DFT results

HfTi3N4 in Pm-3m, neutral Ti vacancy, 32-atom cell / LAK / density of states within about 0.4 eV of the Fermi level 0.397 states/eV per atom
carborundum in P-6m2 / DFT (PBEsol) / calculated smallest direct gap 2.648 eV [measured: SiC (cubic, F-43m): smallest direct gap 6.0 eV (300 K)]